Computed values

compound, space group, system, theory, remark, max. atomic spin moment m_s [μ_B]
Ca₂Ti₂MnO₈, C2/m, -, optB86b-vdW, -, 2.677
Ti₂Ta₂Ni₂B, I4̄m2, -, PBE, -, 0.000
SrY₂CoO₅, Immm, "biaxial ε_∥ = +2.4%, (001) plane", PBEsol, "doubtful: the k-mesh, or the interpolation on it, may be too coarse", 1.736
CdMnTe₂, Cm, -, PBE, -, 4.025